- SrHgSn2 (Cmcm): DFT-r2SCAN formation energy from the elements -0.39 eV/atom
- Al6N3PAs2 (P3m1, no. 156): SG4 (remark: doubtful: it includes the strain energy of another functional's geometry) formation energy from the elements -0.51 eV/atom
- ZrTiNbSb (I4/mmm, no. 139): DFT-HSE06 formation energy from the elements -0.42 eV/atom
- PdAuCu3 (C2/c): OFR2 (remark: doubtful: it includes the strain energy of another functional's geometry) formation energy from the elements -0.09 eV/atom
- RbGeCl3 (R-3): r2SCAN+D3(BJ) (remark: doubtful: it includes the strain energy of another functional's geometry) formation energy from the elements -1.48 eV/atom
- Cu3AuTe2 (I4132): r2SCAN+D3(BJ) (remark: doubtful: it includes the strain energy of another functional's geometry) formation energy from the elements 0.08 eV/atom
- Sn3GeTe4 (P2/c): WC (remark: doubtful: it includes the strain energy of another functional's geometry) formation energy from the elements -0.26 eV/atom
- Ba2MgB2O6 (R-3m): r2SCAN+rVV10 (remark: doubtful: it includes the strain energy of another functional's geometry) formation energy from the elements -3.11 eV/atom
- TiWNbC3 (P3m1): MACE-MPA-0 (machine-learned potential) formation energy from the elements -0.48 eV/atom
- Pb2SeTe (Imma): r2SCAN+rVV10 (remark: doubtful: it includes the strain energy of another functional's geometry) formation energy from the elements -0.58 eV/atom
- Hg5Be2Te7 (R-3m): DFT-r2SCAN formation energy from the elements 0.04 eV/atom
- RuCo2CuAl4 (I4/mmm): DFT-PBEsol formation energy from the elements -0.55 eV/atom
- Ni9AlSn2 (I4/mmm), I4/mmm order with 56% unlike pairs: DFT-r2SCAN formation energy from the elements -0.23 eV/atom
- ZrNiSi (P63mc, no. 186): RPA@r2SCAN formation energy from the elements -0.83 eV/atom
- Pb3SnSe4 (R-3m): PET-OMAD-S (machine-learned potential) formation energy from the elements -0.51 eV/atom
- Au3NbSe3Te (R3m, no. 160): DFT (LDA) formation energy from the elements -0.25 eV/atom
- TaMoWReSe8 (Pmm2): DFT (LDA) formation energy from the elements -0.60 eV/atom
- Pb4ZnSeTe4 (R3m, no. 160): SevenNet-l3i5 (machine-learned potential) formation energy from the elements -0.33 eV/atom
- Al2TaC2 (Immm, no. 71): PET-OMAD-S (machine-learned potential) formation energy from the elements 0.07 eV/atom
- Fe2CoPtNi2 (P4mm, no. 99): DFT-r2SCAN formation energy from the elements -0.07 eV/atom
- NpPSe (P4/nmm): PET-OMat-S (machine-learned potential) formation energy from the elements -0.96 eV/atom
- Y2Cu2Se (P-6m2, no. 187): DFT (LDA) (remark: doubtful: it includes the strain energy of another functional's geometry) formation energy from the elements -0.84 eV/atom
- Sr3Ga2S6 (I4/mmm, no. 139): DFT-r2SCAN formation energy from the elements -1.58 eV/atom
- C10H12Cl2AgN4O2 (P-1): DFT-r2SCAN (remark: doubtful: it includes the strain energy of another functional's geometry) formation energy from the elements -0.20 eV/atom
- AuCu2Li (I-4m2, no. 119): WC formation energy from the elements -0.16 eV/atom
- Ag2TiBr6 (R-3, no. 148): DFT-r2SCAN (remark: doubtful: it includes the strain energy of another functional's geometry) formation energy from the elements -1.05 eV/atom
- ZrS2 (Fd-3m, no. 227): MACE-MPA-0 (machine-learned potential) formation energy from the elements -1.50 eV/atom [experiment: ZrS2 (P-3m1): formation enthalpy = -135.3 kcal/mol (298 K)]
- HgS (P3m1, no. 156): DFT-PBEsol formation energy from the elements -0.20 eV/atom [experiment: HgS (α (cinnabar), P3121): formation enthalpy = -58.2 kJ/mol, or -0.302 eV/atom (298 K)]
- Ti2IrPtNi2Al2 (P-4m2): SOGGA formation energy from the elements -0.79 eV/atom
- InGa2BN4 (R3m, no. 160): DFT-PBEsol formation energy from the elements -0.24 eV/atom
- Pt2CuAl4 (I4/mmm, no. 139): DFT-HSE06 formation energy from the elements -0.48 eV/atom
- GaB3N2As2 (Pmm2, no. 25): rev-vdW-DF2 formation energy from the elements 0.32 eV/atom